First-principles data

With HSE, we obtain for a (110) film of LaCoPdP2 (about 8 Å thick ({100} on the underlying tetragonal axes), with Ru for the outermost Co) an electronic DOS in a window of about ±0.2 eV centered on the Fermi energy of 0.475 states/eV per atom.
With r²SCAN, we obtain for Ba2MgF6 in I4/mmm an atomic volume of 14.7 A^3/atom.